According to mBJ, MnSiN₂ (manganese silicon nitride) (Pna2₁, No. 33) (ferromagnetic configuration) has a magnetization M of 1.25 μ_B/atom.

According to PBEsol+U, TiSiO₄ (titanium orthosilicate) (P2, No. 3) (remark: doubtful) has a hole effective mass mh* harmonically averaged over directions of 1.964 m_0.

At the PBEsol level, CaMnSb2 (I4/mmm) (at 8 GPa) shows a magnetization M of 0.00 μ_B/atom.

According to LDA, Si₂CGe (Pmn2₁, No. 31) has an a-axis lattice constant of 3.365 angstrom, a lattice parameter b of 7.120 angstrom, a lattice parameter c of 4.840 angstrom, a D_calc of 4.033 g/cm^3 and an average distance from each atom to its closest neighbor of 2.006 angstrom.

According to r2SCAN, an atomically thin sheet of WS₂ (tungsten(IV) sulfide) (isotropic in-plane strain of +0.75%) (remark: without LO-TO splitting) has a highest Γ-point phonon frequency of 432 cm⁻¹.

According to LAK, cubic calcium titanium trioxide (Pm3̄m, No. 221) has an electron effective mass of 0.63 m_0.

According to PBEsol, Ti₃Co₃GeSi₂ (P6̄, No. 174) (uniaxial ε_[11̄00] = +2.4%, ε⊥ = 0) has an electronic DOS in a window of about ±0.2 eV centered on the Fermi energy of 0.811 states/eV per atom.

According to HSE06, YAl₃N₄ (P3m1, No. 156) (using the ScAl₃N₄ cell parameters) has a calculated band gap Eg of 3.53 eV.

At the PBEsol level, NaAgF₂ (P4/mmm, No. 123) shows a D_calc of 5.045 g/cm^3, an average distance from each atom to its closest neighbor of 2.391 angstrom, an a-axis lattice constant of 3.409 angstrom, a lattice parameter c of 4.781 angstrom and a mean F-site bond distance (CN = 6) of 2.404 angstrom.

At the SevenNet-l3i5 (machine-learned potential) level, CoPd (Cmmm, No. 65) shows a V/N of 13.4 Å³/atom.

According to MACE-MPA-0+D3(BJ) (machine-learned potential), chalcopyrite CuInSe2 (I-42d) (-3% uniaxial strain along [001], other dimensions held) has a lowest zone-center optical phonon frequency (negative if imaginary) of 47.78 cm⁻¹.

According to PBE+D3(BJ), MgSbSe₃ (R3̄, No. 148) has an E_form of -0.48 eV per atom.

According to LDA, Sn4GeSi7 (Cm) (+2% uniaxial strain along [010]) has an electronic DOS in a window of about ±0.4 eV centered on the Fermi energy of 0.099 states/eV per atom, an E(ε) − E(0) of 2.844 meV per atom and a σ_uniaxial (tensile > 0) of 2.022 GPa.

At the r2SCAN level, GaAlN₂ (P3m1, No. 156) shows a V/N of 11.1 Å³/atom.

According to PBEsol, Na₂LaBiSb (P4/nmm, No. 129) has a V/N of 29.5 Å³/atom.

According to PBE, HfZr₂N₃ (I4/mmm, No. 139) has an E_form of -1.76 eV per atom.